In6O12Te (R-3), Cl_{O} center, site 18f at 0.02 0.22 0.4, in the growth that favours it most by r²SCAN with HSE06 band edges → defect formation energy E^f for a mid-gap Fermi level 1.36 eV
HfO2, Ar migration by the interstitial mechanism, polar orthorhombic, charge 0 by RPA+ on r²SCAN's orbitals (remark: this method missed its lab check) → energy barrier to migration along [1 0 0] 1.63 eV
barium tetragermanate-type BaO9Si4 (P321), As_{Si} center, site 1a at 0 0 0 by r²SCAN with HSE06 band edges → 300 K emission peak width (FWHM) for capture of a VBM hole by the -1 charge state 0.82 eV
bismuth gallium oxide (Bi3GaO6) (Cmc2_1), (130) slab, terminated by O over Bi2O, from the bulk band edges by DFT-HSE06 → conduction band minimum below the vacuum level 2.34 eV
antiperovskite BiCa3N (Pm-3m), interstitial Ca diffusion, ion charge: 2, path: the easiest by HSE06 on a learned potential's paths → migration barrier 0.35 eV
orthorhombic CaO3Ti (Pnma), V_{O} center, site 4c at 0.48 0.25 0.58, in the growth that favours it most by r²SCAN with HSE06 band edges (remark: further charges may be stable; By its imaginary polar vibration the perfect crystal would distort at 0 K, and these numbers are for the undistorted form) → defect formation energy at the valence band maximum (q = +2) -6.62 eV, defect formation energy at the valence band maximum (q = +1) -2.70 eV, defect formation energy at the valence band maximum (q = 0) 1.23 eV
B2 HfRu(111) surface, terminated by Ru over Hf and, on the other side, terminated by Hf over Ru by DFT-r2SCAN → average surface energy 2.89 J/m2, mean direction-averaged surface stress (tensile positive) 2.6 N/m
Ca3Ga2N4 (C2/c) by r²SCAN with HSE06 band edges → p-type doping limit above the VBM 0.37 eV, n-type Fermi-level limit below the conduction band edge 0.73 eV
yttrium tin selenide (Y2SnSe4) (C2/m), (100) slab, terminated by half a layer of Sn over Se, from the bulk band edges by r²SCAN+rVV10 → conduction band minimum below the vacuum level 3.68 eV
Cl6Na2Te (R-3) by r²SCAN+rVV10 → monolayer EA 4.16 eV, monolayer thickness t (top to bottom atomic plane) 2.90 Å, monolayer strain on release from the crystal 0.0 %, interlayer spacing in the crystal 5.78 Å, shortest interlayer contact 3.70 Å
AgCoS2 (R-3m), (01-15) surface, ending in half a plane of Ag over S by DFT-r2SCAN → E_SS − E_V (filled surface states) 0.16 eV, mean of the two principal surface stresses (tension positive) 0.8 N/m
1:2 ordered perovskite Ba3MgNb2O9, Co_{Mg} center by r²SCAN with HSE06 band edges (remark: further charges may be stable) → (3+/2+) charge transition level above the VBM 1.17 eV, (3+/2+) charge transition level below the CBM 3.10 eV, (2+/+) charge transition level above the VBM 1.30 eV, (2+/+) charge transition level below the CBM 2.97 eV, (+/0) charge transition level above the VBM 2.02 eV, (+/0) charge transition level below the CBM 2.25 eV